1. low-density amorphous InGaZnO$_4$ (5.24 g/cm³), Ga atom (bonded to 4 O; 2.62 Å from the defect) at interstitial H (charge -1; as a hydroxyl; nearest metals Zn at 2.4 Å, Zn at 2.4 Å, Ga at 2.6 Å, In at 2.9 Å and In at 3.5 Å): HSE06 on r2SCAN geometries (remark: such values missed their lab check; a learned potential made the glass; it may ionize in a larger cell; metals trap two of the electrons, and in HSE06 such forms are almost never as stable as charge +1) gallium-71 quadrupolar coupling C_Q 11.6 MHz